Simulation summary

r²SCAN gives Li2ReO3 (space group C2/m, no. 12) a density of 7.92 g/cm³, an energy above competing phases of 7 meV/atom and a cohesive energy of 5.16 eV/atom.
r²SCAN predicts that LiNi3B (space group Pm-3m, no. 221) has a density of 6.00 g/cm³, a cohesive energy of 4.45 eV/atom and a states at Fermi level of 0.10 per eV per atom.